MgIrZn in Imma, #74, Au_Ir center, 12.5% Au-doped
functional: DFT-r2SCAN
lattice constant a: 4.931 Å
lattice constant b: 5.530 Å
lattice constant c: 6.964 Å
mean distance from the doped site to its 12 nearest neighbours: 2.836 Å
change in volume per atom: 1.200 %

CaPd2InGa in P4/nmm, #129, (100) facet, 8.7 Å thick
functional: MS-B86bl
work function: 3.71 eV

TaWGe2Si2 in P4/mmm, #123, (110) facet, 4.6 Å thick
functional: DFT-PBEsol
density of states within about 0.2 eV of the Fermi level: 0.634 states/eV per atom

PdNi2Ge2 in P1, #1, In_Pd center (12-fold site), 1-in-6 replacement
functional: r²SCAN+SOC
density of states within about 0.4 eV of the Fermi level: 0.420 states/eV per atom

AgCu2PSe4 in I-42m, #121, (100) facet, 8.6 Å thick
functional: N12-SX
theoretical band gap: 1.58 eV

V2Sn in I4/mmm, #139, (110) facet, 9.1 Å thick
functional: DFT (LDA)
density of states within about 0.2 eV of the Fermi level: 1.286 states/eV per atom

Ir7Rh2 in P-31m
functional: DFT-PBEsol
remark: without LO-TO splitting
top optical phonon: 216 cm⁻¹

MnTeMoO6, neutral Vac_Mn center in a sheet, calculated in a cell of 36 atoms
functional: r²SCAN+rVV10
remark: doubtful
electron affinity: 5.98 eV

Sc2Rh5CuB2 in P4/mbm, #127, Ni_Cu center, 1-in-4 replacement
functional: DFT-r2SCAN
density of states within about 0.4 eV of the Fermi level: 0.510 states/eV per atom

Ga3Al5As7Sb in Cm, #8, neutral Al_As center (site 6 of 7), calculated in a cell of 32 atoms
functional: HLE17
remark: doubtful: the moment doesn't fit the electron count, so bands are partly filled on this k-mesh
net spin moment of the cell: 1.333 μB
largest spin moment on one atom: 0.128 μB

Y4Au3Zn in P4/mmm, #123, (110) facet, 10.1 Å thick
functional: DFT-PBEsol
surface energy: 1.13 J/m²

Nb5Te4 in I4/m, #87, Ni_Nb center (7-fold site), 1-in-15 replacement
functional: DFT-r2SCAN
density of states within about 0.4 eV of the Fermi level: 0.537 states/eV per atom